Simulation summary

Calculations on Rb2RhBr2Cl4 [I4/mmm] with r2SCAN+rVV10 yield a reflectance (450 nm) of 24 %, a reflectance (550 nm) of 16 %, a reflectance (633 nm) of 13 % and a reflectance (650 nm) of 13 %. Calculations on the mercury manganese gallium sulfide HgMnGa4S8 [P-4] with DFT-HSE06 yield a theoretical band gap of 2.94 eV. With r2SCAN+U+rVV10, we obtain for V3(P2O7)2 [P-1] an electrons per atom (filled shells, V 3d) of 3.2, a band centre from the valence band top (filled shells, V 3d) of -2.24 eV, an electrons per atom (filled shells, P 3p) of 1.0, a band centre from the valence band top (filled shells, P 3p) of -7.55 eV, an electrons per atom (filled shells, O 2p) of 4.9 and a band centre from the valence band top (filled shells, O 2p) of -5.36 eV. Calculations on intermetallic Y3Zn2In [P4/mmm] with DFT-r2SCAN yield a mean Bader charge (Y) of 1.45 e, a mean Bader charge (Zn) of -1.46 e and a mean Bader charge (In) of -1.44 e. Calculations on YZnPO [R-3m] with r2SCAN shifted to the HSE06 gap yield a refractive index at long wavelengths of 2.76, an electronic permittivity of 7.61, a refractive index at 589 nm of 2.99, a birefringence at long wavelengths of 0.024, a birefringence at 589 nm of 0.001 and an onset of direct absorption at 1 per μm of 2.70 eV. With DFT-r2SCAN, we obtain for intermetallic Pt3CuAl [Cmcm] a states at the Fermi level per eV per atom of its element (Pt 5d) of 0.37, a states at the Fermi level per eV per atom of its element (Cu 3d) of 0.20 and a states at the Fermi level per eV per atom of its element (Al 3p) of 0.20. Calculations on intermetallic PtBi5 [Cm] with r2SCAN+rVV10 yield a states at the Fermi level per eV per atom of its element (Pt 5d) of 0.16, a states at the Fermi level per eV per atom of its element (Bi 6s) of 0.021 and a states at the Fermi level per eV per atom of its element (Bi 6p) of 0.35. With DFT-r2SCAN, we obtain for intermetallic NiIr3Ga4 [I4/mmm] a resistivity times mean free path along worst axis of 18.5 ×10⁻¹⁶ Ω m². Calculations on NbSeS [P-3m1] with r2SCAN+rVV10 yield a mean Bader basin volume (Nb) of 13.3 Å³, a mean Bader basin volume (Se) of 26.3 Å³ and a mean Bader basin volume (S) of 23.4 Å³. Calculations on the gadolinium iron oxide GdFeO4 [I4_1/amd] with r2SCAN+U yield an electron mass (in the ab plane) of 1.5 m_e and an electron mass (along c) of 1.8 m_e. Calculations on AgAu7Zn2 [I4/mmm] with DFT-r2SCAN yield an absorption of a small sphere in water (400 to 700 nm) of 27 μm²/μm³ and an absorption of a small sphere in water (700 to 1350 nm) of 1.8 μm²/μm³. Calculations on intermetallic BaSrGa2Al2 [P4mm] with DFT-r2SCAN yield a field gradient Vzz (Ba) of 1.01 ×10²¹ V/m², a field gradient's asymmetry (Ba) of 0.00, a quadrupole coupling size (Ba) of 5.79 MHz, a highest NQR line (Ba) of 2.89 MHz, a field gradient Vzz (Sr) of 3.23 ×10²¹ V/m² and a field gradient's asymmetry (Sr) of 0.00. Calculations on the potassium zinc fluoride K3Zn2F9 [P-3m1] with DFT-r2SCAN yield a reflectance (450 nm) of 4 %, a reflectance (550 nm) of 1 %, a reflectance (633 nm) of 9 % and a reflectance (650 nm) of 11 %. With DFT-r2SCAN, we obtain for intermetallic Pd6Au2Ga [P4_2/mnm] a reflectance (450 nm) of 53 %, a reflectance (550 nm) of 60 %, a reflectance (633 nm) of 62 % and a reflectance (650 nm) of 62 %. With r2SCAN shifted to the HSE06 gap, we obtain for the rubidium praseodymium beryllium fluoride RbPrBeF6 [P2_1/m] a refractive index at 589 nm (at 56° from c) of 1.46, a refractive index at 589 nm (at 33° from a) of 1.47 and a refractive index at 589 nm (along b) of 1.47. With DFT-r2SCAN, we obtain for the barium lutetium oxide Ba2Lu2O5 [Ima2] an electrons per atom (filled shells, Ba 5p) of 5.9, a band centre from the valence band top (filled shells, Ba 5p) of -11.27 eV, an electrons per atom (filled shells, Lu 5d) of 1.4, a band centre from the valence band top (filled shells, Lu 5d) of -2.56 eV, an electrons per atom (filled shells, Lu 4f) of 14 and a band centre from the valence band top (filled shells, Lu 4f) of -2.13 eV.